First-principles data

- LiPt2Zn in Fm-3m: phonons alone in PBEsol, at 300 K, with spin-orbit coupling phonon-limited electrical resistivity at room temperature including spin-orbit coupling 4.72 uOhm cm, electron mean free path λ at room temperature (with SOC) 27.8 nm
- IrSn in P-62m, hexagonal: phonons alone in PBEsol, at 300 K, with spin-orbit coupling phonon-limited electrical resistivity at room temperature including spin-orbit coupling 6.89 uOhm cm, electron mean free path λ at room temperature (with SOC) 22.7 nm
- LiMgIrAl in F-43m, cubic: phonons alone in PBEsol, at 300 K, with spin-orbit coupling phonon-limited electrical resistivity at room temperature including spin-orbit coupling 6.79 uOhm cm, electron mean free path λ at room temperature (with SOC) 15.5 nm
- Sc2PbTe in P-6m2: phonons alone in PBEsol, at 300 K, with spin-orbit coupling phonon-limited electrical resistivity at room temperature including spin-orbit coupling 76.71 uOhm cm, electron mean free path λ at room temperature (with SOC) 4.7 nm
- Li2PdAu in P4/mmm, tetragonal: phonons alone in PBEsol, at 300 K, with spin-orbit coupling phonon-limited electrical resistivity at room temperature including spin-orbit coupling 4.30 uOhm cm, electron mean free path λ at room temperature (with SOC) 26.7 nm
- TaP in P-6m2, hexagonal: phonons alone in PBEsol, at 300 K, with spin-orbit coupling phonon-limited electrical resistivity at room temperature including spin-orbit coupling 26.86 uOhm cm, electron mean free path λ at room temperature (with SOC) 27.6 nm
- OsRhAl2 in Fm-3m, cubic: phonons alone in PBEsol, at 300 K, with spin-orbit coupling phonon-limited electrical resistivity at room temperature including spin-orbit coupling 3.82 uOhm cm, electron mean free path λ at room temperature (with SOC) 31.4 nm